Simulation summary

KLu$_2$CuS$_4$ (Cmcm), neutral S-site vacancy, sulfur-rich environment / r2SCAN / energy of formation 3.69 eV
PbNi2SnO6 (R3) / r2SCAN+U / volume per atom 11.5 Å^3/atom
LuPd2Sn (Fm-3m) / r2SCAN / average surface energy γ$_{avg}$ of the Wulff particle 1.18 J m⁻² / flatness of the equilibrium crystal shape 1 / elongation of the equilibrium crystal habit 1 / degree of sphericity of the equilibrium crystal habit 0.93 / E$_{form}$ (5 nm NP) -0.714 eV/atom
Sc2TiO5 (Cmc21) / r2SCAN / ε(0) 18.6
Nb$_{14}$IrAl$_6$C$_7$ (P6$_3$/m) / r2SCAN / E$_f$ -0.57 eV/atom
Zr12Sn2RuO28(AsO4) (I-42m) / r2SCAN / volume per atom 11.2 Å^3/atom
Er$_3$O$_4$I (P4/mmm) / r2SCAN / E$_f$ -3.48 eV/atom
L21 TmAu$_2$In / r2SCAN (remark: 4f moments left out) / total magnetic moment per atom 0.00 μ_B/atom
TlHf$_2$N$_3$ (P$\bar{3}$m1) / HSE06 / calculated band gap 1.16 eV
Ca$_2$AlNbO$_6$ (R3) / r2SCAN / E$_f$ -3.20 eV/atom
Zn$_4$B$_6$O$_{12}$Se (I$\bar{4}$3m) / r2SCAN / total magnetic moment per atom 0.00 μ_B/atom
Fe5Co4 (I4/mmm), (105) surface / r2SCAN / surface energy σ 2.87 J m⁻²
HgBeTe2 (#26) / r2SCAN+rVV10 / E$_f$ -0.28 eV/atom
barium trimolybdate (BaMo$_3$O$_{10}$) (P2$_1$/c) / HSE06 / calculated band gap 3.88 eV
CsAl$_2$Ti$_2$F$_{15}$ (C2) / HSE06 / calculated band gap 7.16 eV
kesterite-type CZGeS / HSE06 / E$_f$ -0.59 eV/atom
zirconium(III) chloride (ZrCl$_3$) (C2/m) / r2SCAN+rVV10 / G-modulus 11 GPa / Young modulus 28 GPa
CdBe$_3$Te$_4$ (I$\bar{4}$2m), interstitial H atom / the study of a defect (r2SCAN, against HSE06's band edges) / E$_f$(defect) at E$_F$ = (E$_V$ + E$_C$)/2 for the most favorable chemical potentials 1.46 eV
LiBa$_2$CaLaSi$_2$N$_6$ (Cc) / r2SCANh / calculated band gap 3.07 eV
HfMnSi (Pnma) / r2SCAN / maximum local magnetic moment 3.05 Bohr magnetons / saturation magnetization 0.00 T / abs((N_↑ − N_↓)/(N_↑ + N_↓)) at E$_F$ 0.00 % / E(lowest non-FM order) − E(FM) -64 meV per magnetic atom
TiVMnFe (F$\bar{4}$3m) / r2SCAN / bulk modulus B 88 GPa
Li$_2$ZnSiSe$_4$ (I$\bar{4}$2m) / r2SCAN+rVV10 / G-modulus 19 GPa / Young modulus 50 GPa
Ag$_3$S (P$\bar{3}$1m) / r2SCAN+rVV10 / total magnetic moment per atom 0.00 μ_B/atom
Zr8Ru2N5 (P4/nmm) / r2SCAN / E$_f$ -1.49 eV/atom
La$_4$Rh$_3$Pt$_9$ (Pm$\bar{3}$m) / r2SCAN / ρ$_{calc}$ 14.74 g/cc / energy relative to competing phases 194 meV per atom / atomisation energy per atom 5.94 eV/atom / density of states at the Fermi level 0.80 per eV per atom
arsenic anhydride (As$_2$O$_5$) (C2/c), (1 1 $\bar{2}$)-oriented surface / r2SCAN+rVV10 / surface energy σ 0.92 J m⁻²
KCa$_4$Hg$_2$TlC$_{16}$ (P$\bar{3}$m1) / r2SCAN+rVV10 / total magnetic moment per atom 0.00 μ_B/atom
BaNb$_2$O$_4$ (Pbcn) / r2SCAN / E$_f$ -2.83 eV/atom
V$_2$WRe$_4$Al (3 1 4) (I4/mmm) / r2SCAN / surface energy σ 3.54 J m⁻²
MgRe$_2$N$_4$ (Pnnm) / r2SCAN / total magnetic moment per atom 0.00 μ_B/atom
YCu$_3$O$_4$ (Pm$\bar{3}$n) / r2SCAN / maximum local magnetic moment 0.34 Bohr magnetons / saturation magnetization 0.00 T / abs((N_↑ − N_↓)/(N_↑ + N_↓)) at E$_F$ 0.00 % / E(lowest non-FM order) − E(FM) -13 meV per magnetic atom
KTl$_3$Cr$_2$V$_2$Cl$_{10}$F$_2$ (P1) / r2SCAN / ρ$_{calc}$ 4.22 g/cc / energy relative to competing phases 35 meV per atom / atomisation energy per atom 3.61 eV/atom